Computed values

formula	case	theory	remark	effect of solute on work of separation, per solute atom, Rice-Wang (positive = cohesion-enhancing, negative = embrittling), ground-state solute site on either fracture surface [eV]
fcc Rh symmetric tilt Σ5 (310)/[001] GB with Mn solute	0.91 nm² per solute atom	PBEsol	only its sign in r2SCAN was checked against measurements	-0.37